The reaction MoO2Cl2 → MoO2Cl* + Cl* at a full inhibitor layer of 3-hexyne (bound by hexyne → C6H9* + ½ H2; 3.4 per nm²), less one molecule per cell, on W (110), bare (10 Pa gas pressure, 1.48 nm² cell) was studied in transition-state theory on r2SCAN+rVV10 (remark: not checked against measurements; an unconfirmed saddle; with estimated vibrations), where its log10 of the first-order pre-exponential factor for reaction of the adsorbed species in s⁻¹ at 400 °C equals 13.2 and its common logarithm of the forward reaction rate coefficient (per second, from the adsorbed state) at 400 °C equals 10.1.
Within transition-state theory on r2SCAN+rVV10, the reaction [S]* + Hf(NMe2)4 → NMe2* + [S]Hf(NMe2)3* (Hf(NMe2)4 = tetrakis(dimethylamido)hafnium) at a full inhibitor layer of benzenethiol (bound by PhSH → C6H5* + S* + ½ H2; 1.9 per nm²) on Ru (0001), bare (10 Pa gas pressure, 1.57 nm² cell) (remark: not checked against measurements; from a constrained structure, not a true saddle; with estimated vibrations) is found to have a log10 of the first-order pre-exponential factor for reaction of the adsorbed species in s⁻¹ at 250 °C of 8.6 and a common logarithm of the forward reaction rate coefficient (per second, from the adsorbed state) at 250 °C of -5.5.
Within transition-state theory on r2SCAN+rVV10, the reaction O-[C6H15Si]* + HfCp(NMe2)3 → O-Hf(C5H5)(NMe2)2* + [C6H15Si]NMe2 (HfCp(NMe2)3 = (cyclopentadienyl)tris(dimethylamido)hafnium) at a full inhibitor layer of butyl(dimethylamino)dimethylsilane (bound by SiMe2(nBu)(NMe2) + H* → SiC6H15* + C2H7N; 2.1 per nm²), less one molecule per cell, on a-SiO2 slab with 4.1 surface OH per nm² (10 Pa gas pressure, 1.45 nm² cell) (remark: not checked against measurements; from a constrained structure, not a true saddle; one patch of a glass that a learned potential made; the slab has a lower form; with estimated vibrations) is found to have a log10 of the first-order pre-exponential factor for reaction of the adsorbed species in s⁻¹ at 250 °C of 11.7 and a common logarithm of the forward reaction rate coefficient (per second, from the adsorbed state) at 250 °C of -6.1.
The reaction O-[C3H9Si]* + Ru(EtCp)2 → O-Ru(EtCp)* + [C3H9Si]EtCp (Ru(EtCp)2 = bis(ethylcyclopentadienyl)ruthenium) at a full inhibitor layer of (dimethylamino)trimethylsilane (bound by SiMe3(NMe2) + H* → SiC3H9* + C2H7N; 2.0 per nm²) on OH- and NH-terminated β-Si3N4(0001) (6.0 OH/nm², 6.0 NH/nm²) (10 Pa gas pressure, 1.50 nm² cell) was studied in transition-state theory on r2SCAN+rVV10 (remark: not checked against measurements; from a constrained structure, not a true saddle; the slab has a lower form; with estimated vibrations), where its log10 of the first-order pre-exponential factor for reaction of the adsorbed species in s⁻¹ at 250 °C equals 13.2 and its common logarithm of the forward reaction rate coefficient (per second, from the adsorbed state) at 250 °C equals -38.3.
Within transition-state theory on r2SCAN+rVV10, the reaction Ru(tmm)(CO)3 → Ru(tmm)(CO)2* + CO (Ru(tmm)(CO)3 = tricarbonyl(trimethylenemethane)ruthenium) at a full inhibitor layer of trimethoxy(propyl)silane (bound by Si(nPr)(OMe)3 + H* → SiC5H13O2* + CH4O; 2.5 per nm²), less one molecule per cell, on a-HfO2 slab with 6.7 surface OH per nm² (10 Pa gas pressure, 1.19 nm² cell) (remark: not checked against measurements; one patch of a glass that a learned potential made; with estimated vibrations) is found to have a log10 of the first-order pre-exponential factor for reaction of the adsorbed species in s⁻¹ at 250 °C of 13.2 and a common logarithm of the forward reaction rate coefficient (per second, from the adsorbed state) at 250 °C of -6.2.
The reaction MoOCl4 → MoOCl3* + Cl* on a-TiO2 slab with 4.1 surface OH per nm² (10 Pa gas pressure, 1.46 nm² cell) was studied in transition-state theory on r2SCAN+rVV10 (remark: this method missed its lab check on sticking probabilities; a lower path may exist; one patch of a glass that a learned potential made), where its log10 of the first-order pre-exponential factor for reaction of the adsorbed species in s⁻¹ at 250 °C equals 11.9 and its common logarithm of the forward reaction rate coefficient (per second, from the adsorbed state) at 250 °C equals 6.8.